{"compound": "monoclinic Ge5 Si11", "space_group": "Pm", "system": "(001) in-plane biaxial strain of +1%", "method": "PBE+rVV10L", "conduction-band effective mass [m₀]": 0.27}